Computed values

GaScAl₂N₄ (space group #8) | AM05 (remark: doubtful: it includes the strain energy of another functional's geometry) | alloy formation enthalpy from the C2/m parent compounds GaAl₃N₄ and GaSc₃N₄: 38.45 meV/atom